DFT results

formula; symmetry; system; functional; remark; surface energy [J/m2]
HfNTi; Cmmm; (010) surface, 7.5 Å thick; DFT (PBE); doubtful: it includes the strain energy of another functional's geometry; 2.62
tetragonal rutile O2V; -; (001) surface, 6.8 Å thick; PET-OMAD-S (machine-learned potential); -; 1.38
AlAs2In4Sb3; R3m; (11-20) surface, 9.0 Å thick; DFT (PBEsol); doubtful: it includes the strain energy of another functional's geometry; 0.46
Al2As2GaP; Imm2; (010) surface, 18.0 Å thick; revPBE+D3(BJ); -; 1.17
AuMg5; R32; (10-10) surface, 7.7 Å thick; DFT (PBE); -; 0.64
TiNbSi4; F222; (110) surface, 8.3 Å film; PET-OMAD-S (machine-learned potential); -; 2.53
Co2NiSi6; I4/mmm; (100) surface, 7.5 Å thick; DFT (PBE); doubtful: it includes the strain energy of another functional's geometry; 1.55
Ge2MoSi2W; C2/m; (110) surface, 12.0 Å thick; DFT (PBEsol); -; 2.06